First-principles data

| formula | space group | theory | result |
|---|---|---|---|
| sodium gallium protactinium iodide (NaGa2PaI8) | P2/m, monoclinic | r²SCAN+rVV10 | electrons per atom (filled shells, Ga 4s) 1.9; band centre from the valence band top (filled shells, Ga 4s) -3.67 eV; electrons per atom (filled shells, Ga 4p) 1.2; electrons per atom (filled shells, Pa 6d) 2.8; electrons per atom (filled shells, Pa 5f) 1.7; band centre from the valence band top (filled shells, Pa 5f) -1.93 eV |
| silver dicyanamide (AgC2N3) | P3121, trigonal | hybrid DFT (HSE06) | calculated band gap 4.37 eV |